Computed values

With MS1, we obtain for a CuYS2(11-20) slab (space group P3m1) (5.8 Å thick) (remark: doubtful: it includes the strain energy of another functional's geometry) a surface energy of 0.69 J/m2. Calculations on a Ni5Pt2(100) slab (space group C2/m) (4.0 Å thick) with DFT-r2SCAN yield a surface energy of 2.36 J/m2. Calculations on an In3Pt2(0001) slab (space group P-3m1) (11.1 Å thick) with PET-OMAD-S (machine-learned potential) yield a surface energy of 0.99 J/m2. With r2SCAN+D3(BJ), we obtain for an IrK2O4(001) slab (space group C2/m) (11.6 Å thick) (remark: doubtful: it includes the strain energy of another functional's geometry) a surface energy of 0.57 J/m2. With PET-MAD-S 1.6 (machine-learned potential), we obtain for a SnGa2Pt7(100) slab (space group I4/mmm) (4.0 Å thick) a surface energy of 1.62 J/m2. Calculations on an Ag2Pt3(0001) slab (space group P-3m1) (11.8 Å thick) with EAM (force field) yield a surface energy of 2.83 J/m2. Calculations on a Pt3Sb2(110) slab (space group Ibam) (11.1 Å thick) with DFT-r2SCAN yield a surface energy of 1.38 J/m2. Calculations on a Co3Nb(001) slab (space group Pmmn) (9.0 Å thick) with MACE-MPA-0 (machine-learned potential) yield a surface energy of 2.34 J/m2. With MACE-MPA-0 (machine-learned potential), we obtain for an Al4NiIr2Ru(110) slab (space group P4mm) (4.2 Å thick) a surface energy of 2.07 J/m2. Calculations on a Mo2Ti(10-11) slab (space group P-3m1) (8.9 Å thick) with r2SCAN+rVV10+SOC (remark: doubtful: it includes the strain energy of another functional's geometry) yield a surface energy of 3.08 J/m2. With DFT-HSE06, we obtain for a Ti3C2O(010) slab (space group C2/m) (13.6 Å thick) (remark: doubtful: it includes the strain energy of another functional's geometry) a surface energy of 2.58 J/m2. Calculations on an InMgBr3(010) slab (space group Pnma) (3.9 Å thick) with r2SCAN+rVV10 (remark: doubtful: it includes the strain energy of another functional's geometry) yield a surface energy of 0.19 J/m2.